Simulation summary

Formula  Case  Method  Remark  C_Q(¹⁷O) [MHz]
amorphous InGaZnO$_{4}$  O atom (bonded to 2 In, 1 Ga and 1 Zn; 3.69 Å from the defect) at an O vacancy holding one H (charge -1; as H on metal; the missing O was bonded to 1 In, 1 Ga and 1 Zn; nearest metals Ga at 1.4 Å, In at 1.7 Å, Zn at 2.2 Å, Zn at 3.3 Å and In at 3.5 Å)  HSE06 on r²SCAN geometries  such values missed their lab check; a learned potential made the glass; metals trap two of the electrons, and in HSE06 such forms are almost never as stable as charge +1  -2.63